Computed values

Crystal & Space group & System & Method & Result \\
\hline
Zr5Hg3 & I4/mcm & (411) surface & r2SCAN meta-GGA & surface energy 1.55 J/m² \\
NiPdSi2 & Pmc21 & (011) surface & learned potential, on a structure that it relaxed and DFT didn't & adsorption energy of CO by a learned potential, on a structure that it relaxed and DFT didn't -1.41 eV \\
cubic Ca4As2S & Fd-3m & (310) face & r2SCAN+rVV10 & surface energy 0.76 J/m² \\
monazite-type LaAsO4 & P21/c & - & HSE06 hybrid DFT & calculated least direct gap 6.47 eV; calculated band gap with spin-orbit coupling 6.35 eV \\
monoclinic Cs3AcF6 & P21/c & (011) face & r2SCAN meta-GGA & surface energy 0.23 J/m² \\
orthorhombic ScMgCo4B4 & Cmmm & elements: metals & r2SCAN meta-GGA & energy of the cheapest swap of two unlike atoms -0.13 eV \\
monoclinic Y4Te3S2 & C2/m & (101) face & r2SCAN meta-GGA & work function 3.12 eV \\
orthorhombic InSn2S4 & Cmmm & - & r2SCAN+rVV10 & volume 23.8 Å³ per atom \\